DFT results

A complex of a gallium antisite on the zinc site and zinc-site lithium (GaZn–LiZn) in monoclinic IGZO (InGaZnO4) in P2/m (Ga and Zn ordered in rows, charge +1, spin 1/2, about C1 symmetry, nucleus: Li with 4 O at 1.92 to 2.03 Å, part of the defect, 2.01 Å from the atom with the most spin) was studied in PBEsol on HSE06 geometries, where its contact hyperfine coupling to the lithium-7 nucleus equals -2.06 MHz, its dipolar HFCC A_dip of ⁷Li (A∥ = A_iso + 2A_dip) equals 1.57 MHz, its nuclear quadrupole coupling constant of lithium-7 equals -0.08 MHz and its Voronoi atomic spin population ρ equals -0.003 electrons. A complex of aluminum-site lithium and aluminum-site zinc (LiAl–ZnAl) in aluminum nitride (AlN) (charge 0, spin 3/2, about Cs symmetry, nucleus: Li with 4 N at 1.96 to 2.13 Å, part of the defect, 2.13 Å from the atom with the most spin) was studied in r²SCAN on HSE06 geometries, where its contact hyperfine coupling to the lithium-7 nucleus equals -4.17 MHz, its dipolar HFCC A_dip of ⁷Li (A∥ = A_iso + 2A_dip) equals -1.25 MHz, its nuclear quadrupole coupling constant of lithium-7 equals 0.17 MHz and its Voronoi atomic spin population ρ equals 0.098 electrons.